RuInS4 [P21/c] | DFT (r2SCAN) | mean distance between the S site and its first-shell neighbors 2.385 Å
ScSb₃Se₄Te₂, ultrathin sheet, uniaxial strain of +3% in the sheet plane, transverse to the shortest primitive vector | DFT (PBEsol) (remark: doubtful) | electron affinity (EA) 4.88 eV